Computed values

Calculations on a (110)-oriented InTeS surface in Cmcm (11.3 Å thick film) with HSE12s+SOC yield a density of states N(E) averaged over approximately EF ± 0.2 eV of 0.202 states/eV per atom. With PET-OMat-S (machine-learned potential), we obtain for V9MoW in Cm a transverse wave speed cT in a polycrystalline solid of 1.785 km/s and a θD from the mean sound velocity of 251.5 K. With DFT-PBEsol, we obtain for a (0001)-oriented Mg7In2 surface in P-31m (7.8 Å thick film) a workfunction of 3.87 eV. With B3LYP, we obtain for chromium substituting for tungsten in ordered W0.5Mo0.5O2 in P-6m2 (+2% biaxial strain in the (0001) plane, 1/4 doping) a calculated largest energy gap near the Fermi level of 1.227 eV and a calculated E_LUMO − E_HOMO of 1.227 eV. Calculations on Cs2SnCl2At2 in I4/mmm with DFT-HSE06 yield a calculated band-gap energy of 2.12 eV. Calculations on lead substituting for silicon in monoclinic Pt3Si (on 1 of 8 sublattice sites) with r2SCAN+rVV10 yield a substitution energy E_sub of 2.60 eV. Calculations on CdMg2Zn2O5 in C2 with DFT-PBEsol yield an effective mass of electrons of 0.22 m_e. With HSE03, we obtain for a (110)-oriented MgYSc4 surface in P4/mmm (9.4 Å thick film) a workfunction of 2.91 eV.